{"compound": "the aqueous cleavage of the Ge-O bond of Ge(OGeH3)(OH)2-OGeH3 (a cluster model of GeO2) by H3PO4", "system": "3 further explicit waters, etchant at 1 mol/L, associative path", "method": "PBE0-D3(BJ)/SMD//B3LYP-D4", "remark": "this method missed its lab check", "Gibbs free energy of activation ΔG‡ at 25 °C for the greatest climb from the reactants or any previously reached minimum [kJ mol⁻¹]": 33.0, "decadic logarithm of the Eyring–Polanyi rate per bond in s⁻¹ at 25 °C with etchant at 1 mol dm⁻³": 7.0}
{"compound": "the aqueous cleavage of the Al-N bond of Al(NH2)2(NH3)-NHAl(NH2)2(NH3) (a cluster model of AlN) by F⁻", "system": "3 further explicit waters, etchant at 1 mol/L, a path on which the metal first binds the new group", "method": "ωB97M-V/C-PCM//B3LYP-D4", "remark": "this method missed its lab check; the metal has fewer neighbors than in many solids, so may react far more easily than its film; the metal may hold too few waters; ωB97M-V's barriers on metals are below measured ones; forms with a further bridge, which can be much lower, were left out", "Gibbs free energy of activation ΔG‡ at 25 °C for the greatest climb from the reactants or any previously reached minimum [kJ mol⁻¹]": 67.0, "decadic logarithm of the Eyring–Polanyi rate per bond in s⁻¹ at 25 °C with etchant at 1 mol dm⁻³": 1.0}
{"compound": "cleavage of the Ga–O bond by H3PO4 in water for the GaF2(H2O)-OGa(OH)2(H2O) cluster model of Ga2O3", "system": "3 additional explicit waters, etchant concentration 1 mol/L, via initial coordination of the entering group to the metal", "method": "ωB97M-V/SMD//B3LYP-D4", "remark": "this method missed its lab check; the metal has fewer neighbors than in many solids, so may react far more easily than its film; the metal may hold too few waters; ωB97M-V's barriers on metals are below measured ones; forms with a further bridge, which can be much lower, were left out", "Gibbs free energy of activation ΔG‡ at 25 °C for the greatest climb from the reactants or any previously reached minimum [kJ mol⁻¹]": 31.8, "decadic logarithm of the Eyring–Polanyi rate per bond in s⁻¹ at 25 °C with etchant at 1 mol dm⁻³": 7.2}
{"compound": "aqueous Ge–Ge hydrolysis of the germanium model cluster Ge(GeH3)(OH)F–GeH3", "system": "3 additional explicit water molecules, pure water, associative mechanism", "method": "PBE0-D3(BJ)/SMD//B3LYP-D4", "remark": "this method missed its lab check; ωB97M-V's barriers for Ge and SiGe are far above those from measured etch rates", "Gibbs free energy of activation ΔG‡ at 25 °C for the greatest climb from the reactants or any previously reached minimum [kJ mol⁻¹]": 133.1, "common logarithm of the transition-state theory (TST) rate per bond per second in pure water at 25 °C": -10.5}
{"compound": "the aqueous oxidation of the Ge-H bond of GeH2(SiH3)-H (a cluster model of SiGe) by H2O2 with HF", "system": "3 further explicit waters, etchant at 1 mol/L, its parts already together, one-step oxidation", "method": "LC-ωPBE-D3(BJ)/SMD//B3LYP-D4", "remark": "this method missed its lab check; B3LYP-D4 and ωB97M-V disagree, so the saddle may be misplaced; ωB97M-V's barriers for Ge and SiGe are far above those from measured etch rates", "Gibbs free energy of activation ΔG‡ at 25 °C for the greatest climb from the reactants or any previously reached minimum [kJ mol⁻¹]": 171.5, "log10(k_Eyring/s⁻¹) per bond at 25 °C with 1 mol/L pre-associated etchant": -17.3}
{"compound": "aqueous cleavage of the Si-H bond of Si-H on the dimer of a nine-atom cage cut from Si(100) and capped with H (a cluster model of silicon) by water (helped by NH3)", "system": "3 added explicit waters, c(etchant) = 1 mol/L, associative path instead of the lowest path located", "method": "LC-ωPBE-D3(BJ)/SMD//B3LYP-D4", "remark": "this method missed its lab check", "Gibbs free energy of activation ΔG‡ at 25 °C for the greatest climb from the reactants or any previously reached minimum [kJ mol⁻¹]": 110.8}
{"compound": "aqueous cleavage of the Si-Si bond of SiF3-SiH2PH2 (a cluster model of phosphorus-doped silicon) by water", "system": "3 additional explicit water molecules, pure water, associative mechanism", "method": "r²SCAN-D4/SMD//B3LYP-D4", "remark": "this method missed its lab check", "Gibbs free energy of activation ΔG‡ at 25 °C for the greatest climb from the reactants or any previously reached minimum [kJ mol⁻¹]": 81.8, "common logarithm of the transition-state theory (TST) rate per bond per second in pure water at 25 °C": -1.5}
{"compound": "breaking of the Si-N bond by F⁻(aq) in silicon nitride modeled as the cluster SiF3-NHSi(NH2)3", "system": "3 additional explicit water molecules, 1 M etchant, associative mechanism", "method": "ωB97M-V/C-PCM//B3LYP-D4", "remark": "this method missed its lab check; ωB97M-V's Si-N barriers are far below those from measured etch rates", "Gibbs free energy of activation ΔG‡ at 25 °C for the greatest climb from the reactants or any previously reached minimum [kJ mol⁻¹]": 45.9, "decadic logarithm of the Eyring–Polanyi rate per bond in s⁻¹ at 25 °C with etchant at 1 mol dm⁻³": 4.7}
{"compound": "H3PO4-mediated cleavage of the Si(CH3)2-O Si-O bond in ring Si(CH3)2O(SiH2O) (low-k organosilicate cluster model), in water", "system": "3 added explicit waters, c(etchant) = 1 mol/L, associative path instead of the lowest path located", "method": "PBE0-D3(BJ)/SMD//B3LYP-D4", "remark": "this method missed its lab check", "Gibbs free energy of activation ΔG‡ at 25 °C for the greatest climb from the reactants or any previously reached minimum [kJ mol⁻¹]": 53.4}
{"compound": "rupture of the Si–N bond between Si(NH2)2 and NH in ring Si(NH2)2NH(SiH2NH)3 (cluster model of silicon nitride) by H2O in water", "system": "3 additional explicit water molecules, pure water, associative mechanism", "method": "r²SCAN-D4/SMD//B3LYP-D4", "remark": "this method missed its lab check; ωB97M-V's Si-N barriers are far below those from measured etch rates", "Gibbs free energy of activation ΔG‡ at 25 °C for the greatest climb from the reactants or any previously reached minimum [kJ mol⁻¹]": 73.6, "common logarithm of the transition-state theory (TST) rate per bond per second in pure water at 25 °C": -0.1}
{"compound": "OH⁻-mediated Si–N bond scission in the SiCN model cluster SiF3-N(CH3)SiH3 in water", "system": "3 added explicit waters, c(etchant) = 1 mol/L, associative path instead of the lowest path located", "method": "LC-ωPBE-D3(BJ)/SMD//B3LYP-D4", "remark": "this method missed its lab check; ωB97M-V's Si-N barriers are far below those from measured etch rates", "Gibbs free energy of activation ΔG‡ at 25 °C for the greatest climb from the reactants or any previously reached minimum [kJ mol⁻¹]": 52.0}
{"compound": "aqueous Si–N bond cleavage in Si(NHSiH3)2(NH2)-NH2 (Si3N4 cluster model) by H2O with the assistance of H3PO4", "system": "3 additional explicit water molecules, 1 M etchant, associative mechanism", "method": "ωB97M-V/C-PCM//B3LYP-D4", "remark": "this method missed its lab check; another of the molecules may react from a side branch more easily; ωB97M-V's Si-N barriers are far below those from measured etch rates", "Gibbs free energy of activation ΔG‡ at 25 °C for the greatest climb from the reactants or any previously reached minimum [kJ mol⁻¹]": 57.7, "decadic logarithm of the Eyring–Polanyi rate per bond in s⁻¹ at 25 °C with etchant at 1 mol dm⁻³": 2.7}
{"compound": "OH⁻-mediated Zn–Se bond scission in the ZnSe model cluster Zn(OH)(H2O)2-SeH in water", "system": "hydrolytic pathway, 1 M etchant, 3 added explicit waters", "method": "r²SCAN-D4/SMD//B3LYP-D4", "remark": "this method missed its lab check; the metal has fewer neighbors than in many solids, so may react far more easily than its film; the metal may hold too few waters; ωB97M-V's barriers on metals are below measured ones", "Gibbs free energy of activation ΔG‡ at 25 °C for the greatest climb from the reactants or any previously reached minimum [kJ mol⁻¹]": 44.7, "decadic logarithm of the Eyring–Polanyi rate per bond in s⁻¹ at 25 °C with etchant at 1 mol dm⁻³": 5.0}
{"compound": "NH2O⁻-mediated Si–Ge bond scission in the SiGe model cluster Si(GeH3)2(OH)-GeH3 in water", "system": "3 additional explicit water molecules, 1 M etchant, associative mechanism", "method": "r²SCAN-D4/SMD//B3LYP-D4", "remark": "this method missed its lab check; ωB97M-V's barriers for Ge and SiGe are far above those from measured etch rates", "Gibbs free energy of activation ΔG‡ at 25 °C for the greatest climb from the reactants or any previously reached minimum [kJ mol⁻¹]": 40.1, "decadic logarithm of the Eyring–Polanyi rate per bond in s⁻¹ at 25 °C with etchant at 1 mol dm⁻³": 5.8}
{"compound": "hydrolytic cleavage of Si-O in Si(OH)3-OH facilitated by H2SO4, in water", "system": "reactants plus 3 explicit H2O, preformed etchant complex conc. 1 M, associative mechanism", "method": "r²SCAN-D4/SMD//B3LYP-D4", "remark": "this method missed its lab check", "Gibbs free energy of activation ΔG‡ at 25 °C for the greatest climb from the reactants or any previously reached minimum [kJ mol⁻¹]": 59.1, "log10(k_Eyring/s⁻¹) per bond at 25 °C with 1 mol/L pre-associated etchant": 2.4}
{"compound": "water attack on cluster-modeled SiO2 (Si(OSiH3)F2-OSiH3) with Si-O bond rupture in aqueous solution", "system": "in pure water, 4 extra waters treated explicitly, associative pathway other than the most favorable one found", "method": "LC-ωPBE-D3(BJ)/SMD//B3LYP-D4", "remark": "this method missed its lab check", "Gibbs free energy of activation ΔG‡ at 25 °C for the greatest climb from the reactants or any previously reached minimum [kJ mol⁻¹]": 50.5}
{"compound": "aqueous Si–Si hydrolysis of the silicon model cluster SiH(SiH3)2–SiH3", "system": "6 additional explicit water molecules, pure water, associative mechanism", "method": "ωB97M-V/C-PCM//B3LYP-D4", "remark": "this method missed its lab check", "Gibbs free energy of activation ΔG‡ at 25 °C for the greatest climb from the reactants or any previously reached minimum [kJ mol⁻¹]": 149.9, "common logarithm of the transition-state theory (TST) rate per bond per second in pure water at 25 °C": -13.5}
{"compound": "the aqueous cleavage of the Si-O bond of Si(OH)3-OH by H3PO4", "system": "1 further explicit water, etchant at 1 mol/L, an alternative to the lowest path found, associative path", "method": "LC-ωPBE-D3(BJ)/SMD//B3LYP-D4", "remark": "this method missed its lab check", "Gibbs free energy of activation ΔG‡ at 25 °C for the greatest climb from the reactants or any previously reached minimum [kJ mol⁻¹]": 56.6}
{"compound": "reaction of water with Si(SiH3)3-F (a cluster model for silicon previously etched with a halogen) that breaks the Si-F bond in aqueous solution", "system": "1 extra explicit H2O, pure water, direct path, no adduct", "method": "r²SCAN-D4/SMD//B3LYP-D4", "remark": "this method missed its lab check", "Gibbs free energy of activation ΔG‡ at 25 °C for the greatest climb from the reactants or any previously reached minimum [kJ mol⁻¹]": 88.9, "common logarithm of the transition-state theory (TST) rate per bond per second in pure water at 25 °C": -2.8}
{"compound": "the aqueous cleavage of the Si-C bond of Si(OH)3-CH2Si(OH)3 (a cluster model of SiC or SiCO) by water", "system": "3 further explicit waters, in pure water, an alternative to the lowest path found, direct path with no adduct", "method": "PBE0-D3(BJ)/SMD//B3LYP-D4", "remark": "this method missed its lab check", "Gibbs free energy of activation ΔG‡ at 25 °C for the greatest climb from the reactants or any previously reached minimum [kJ mol⁻¹]": 175.3}
{"compound": "the aqueous cleavage of the Ge-O bond of Ge(OH)3-OSiH3 (a cluster model of SiGe's oxide) by acid hydrolysis with H3O⁺", "system": "1 further explicit water, etchant at 1 mol/L, associative path", "method": "DLPNO-CCSD(T)/CBS//B3LYP-D4 plus ωB97M-V/SMD solvation", "remark": "this method missed its lab check; with so few waters the barrier may be far off", "Gibbs free energy of activation ΔG‡ at 25 °C for the greatest climb from the reactants or any previously reached minimum [kJ mol⁻¹]": 65.0, "decadic logarithm of the Eyring–Polanyi rate per bond in s⁻¹ at 25 °C with etchant at 1 mol dm⁻³": 1.4}
{"compound": "the aqueous oxidation of the Si-P bond of SiH2(OH)-PH2 (a cluster model of phosphorus-doped silicon) by H2O2 with HCl", "system": "3 further explicit waters, etchant at 1 mol/L, its parts already together, an alternative to the lowest path found, multistep oxidation", "method": "DLPNO-CCSD(T)/CBS//B3LYP-D4 plus ωB97M-V/SMD solvation", "remark": "this method missed its lab check", "Gibbs free energy of activation ΔG‡ at 25 °C for the greatest climb from the reactants or any previously reached minimum [kJ mol⁻¹]": 91.0}
{"compound": "cleavage of the Si–N bond by HF in water for the SiF3-N(CH3)SiH3 cluster model of SiCN", "system": "3 additional explicit water molecules, 1 M etchant, associative mechanism", "method": "DLPNO-CCSD(T)/CBS//B3LYP-D4 plus ωB97M-V/SMD solvation", "remark": "this method missed its lab check; ωB97M-V's Si-N barriers are far below those from measured etch rates", "Gibbs free energy of activation ΔG‡ at 25 °C for the greatest climb from the reactants or any previously reached minimum [kJ mol⁻¹]": 52.8, "decadic logarithm of the Eyring–Polanyi rate per bond in s⁻¹ at 25 °C with etchant at 1 mol dm⁻³": 3.5}
{"compound": "aqueous reaction in which F⁻ breaks the Ge-Ge bond of the Ge model cluster GeH2(GeH3)-GeH3", "system": "no explicit water beyond the model, etchant concentration 1 mol·L⁻¹, direct mechanism, no adduct formed", "method": "PBE0-D3(BJ)/SMD//B3LYP-D4", "remark": "this method missed its lab check; rough, as its top isn't a saddle; with so few waters the barrier may be far off; ωB97M-V's barriers for Ge and SiGe are far above those from measured etch rates", "Gibbs free energy of activation ΔG‡ at 25 °C for the greatest climb from the reactants or any previously reached minimum [kJ mol⁻¹]": 68.4, "decadic logarithm of the Eyring–Polanyi rate per bond in s⁻¹ at 25 °C with etchant at 1 mol dm⁻³": 0.8}